compound; case; theory; formation energy with Fermi level at valence band top (charge 0) [eV]; formation energy with Fermi level at valence band top (charge -1) [eV]
low-temperature Ag7PS6 argyrodite; Ag vacancy defect, site 12b at 0.02 0.35 0.32, in the growth that favours it most; r²SCAN with HSE06 band edges; 1.04; 1.16